Calculated properties

Calculations on a neutral boron interstitial defect (B_i) in Rh3PtTe8 in C2/m (36-atom cell, from the pure elements) with r2SCAN meta-GGA yield an E_form of 1.78 eV.
Calculations on a neutral selenium vacancy (V_Se) (site 3 of 4) in TiPt3Se8 in P-3m1 (36-atom cell, from the pure elements) with MS0 (remark: doubtful: it includes the strain energy of another functional's geometry) yield an E_form of 2.28 eV.
Calculations on a neutral gallium vacancy (V_Ga) (4-fold site) in Sr2MgAg4Ga3 in P-4m2 (30-atom cell, from the pure elements) with r²SCAN-L (remark: doubtful: it includes the strain energy of another functional's geometry) yield an E_form of 1.22 eV.
Calculations on a neutral native oxygen interstitial (O_i) in KInW2O8 in P-3m1 (36-atom cell, from the pure elements) with HSE06 hybrid DFT yield an E_form of 1.15 eV.
With HSE06 hybrid DFT, we obtain for a neutral Ge-on-Te antisite (site 4 of 4) in Ge7SSe2Te4 in Cm (42-atom cell, from the pure elements) (remark: doubtful: it includes the strain energy of another functional's geometry) an E_form of 1.64 eV.
Calculations on neutral antisite magnesium on the ruthenium sublattice (Mg_Ru) in MgRuAs in Pnma (24-atom cell, from the pure elements) with MACE-MPA-0 (machine-learned potential) yield an E_form of 0.63 eV.
With PET-OMat-S (machine-learned potential), we obtain for neutral antisite scandium on the manganese sublattice (Sc_Mn) in ScMnRh6 in Pmmm (32-atom cell, from the pure elements) an E_form of -1.94 eV.
With r2SCAN meta-GGA, we obtain for a neutral hydrogen interstitial defect (H_i) in Hg2Zn2Se3Te in P-4m2 (32-atom cell, from the pure elements) an E_form of 1.47 eV.
With PET-OMat-S (machine-learned potential), we obtain for a neutral nitrogen interstitial defect (N_i) in Pd9Au2Ag in P4/mmm (24-atom cell, from the pure elements) an E_form of 2.29 eV.
With HSE06+D3(BJ), we obtain for a neutral selenium vacancy (V_Se) (6-fold site) in Sb3Se4 in R-3m (49-atom cell, Se-rich) (remark: doubtful: it includes the strain energy of another functional's geometry) an E_form of -1.12 eV.
With DFT (PBEsol), we obtain for a neutral palladium vacancy (V_Pd) in HfFePdAl in I-4m2 (32-atom cell, from the pure elements) an E_form of 1.49 eV.
Calculations on a neutral copper vacancy (V_Cu) (site 2 of 3) in AuCu5Zn2 in Pbam (32-atom cell, from the pure elements) with rMS-RPBEl (remark: doubtful: it includes the strain energy of another functional's geometry) yield an E_form of 0.86 eV.
With r²SCAN+D3(BJ), we obtain for a neutral fluorine interstitial defect (F_i) in Cs2MgCdP2 in P-4m2 (24-atom cell, from the pure elements) (remark: doubtful: it includes the strain energy of another functional's geometry) an E_form of -3.64 eV.
With PET-OMat-S (machine-learned potential), we obtain for a neutral zinc vacancy (V_Zn) (6-fold site) in MgCu6Zn6 in P6/mmm (39-atom cell, from the pure elements) an E_form of 1.06 eV.
Calculations on a neutral carbon interstitial defect (C_i) in MgTi2Pt2 in P4/mbm (30-atom cell, from the pure elements) with r2SCAN meta-GGA yield an E_form of 0.06 eV.
With rev-vdW-DF2, we obtain for a neutral Au-on-Ga antisite (5-fold site) in Ba2AuGa3Ge4 in P-4m2 (40-atom cell, from the pure elements) (remark: doubtful: it includes the strain energy of another functional's geometry) an E_form of -0.59 eV.
With DFT (PBEsol), we obtain for a neutral hydrogen interstitial defect (H_i) in TlMnSbI6 in P312 (27-atom cell, from the pure elements) an E_form of 0.91 eV.
With r²SCAN+D3(BJ), we obtain for a neutral scandium vacancy (V_Sc) (site 2 of 2) in Sc3ZrN4 in Cmmm (32-atom cell, from the pure elements) an E_form of 5.72 eV.
Calculations on a neutral P-on-Se antisite in ScZrPSe in R3m (52-atom cell, from the pure elements) with DFT-LDA (remark: doubtful: it includes the strain energy of another functional's geometry) yield an E_form of 0.66 eV.
Calculations on a neutral barium vacancy (V_Ba) in BaPd2Al in R-3m (52-atom cell, from the pure elements) with r²SCAN+rVV10 (remark: doubtful: it includes the strain energy of another functional's geometry) yield an E_form of 3.31 eV.
With DFT-LDA, we obtain for a neutral silver vacancy (V_Ag) in Sc4Ir3Ag in P4/mmm (32-atom cell, from the pure elements) (remark: doubtful: it includes the strain energy of another functional's geometry) an E_form of 1.61 eV.
With DFT-LDA, we obtain for a neutral strontium vacancy (V_Sr) in SrPtZn in P4/nmm (24-atom cell, from the pure elements) (remark: doubtful: it includes the strain energy of another functional's geometry) an E_form of 3.81 eV.
Calculations on neutral antisite selenium on the cadmium sublattice (Se_Cd) (site 3 of 4) in Cd4ZnS4Se in Cm (30-atom cell, from the pure elements) with r²SCAN+D4 yield an E_form of 3.29 eV.
Calculations on neutral antisite tungsten on the tantalum sublattice (W_Ta) (site 3 of 3) in Ta5WAl2C4 in P-3m1 (48-atom cell, from the pure elements) with r²SCAN+SOC yield an E_form of 2.07 eV.